Calculated properties

Sc6Ni2Rh (Immm), (111) surface, no spin
functional: r2SCAN
specific surface energy: 1.51 J/m²

Ca<sub>3</sub>BN<sub>3</sub> (P4/mmm, #123)
functional: r2SCAN
ΔE<sub>f</sub>: -1.27 eV/atom

Ag2MgGeO4 (I-4)
functional: r2SCAN
ΔE<sub>f</sub>: -1.48 eV/atom

BaGe<sub>2</sub>O<sub>5</sub> (Cmce, #64)
functional: derived from the RPA on formation and cohesion (on r2SCAN's orbitals)
RPA formation energy per O atom: -3.69 eV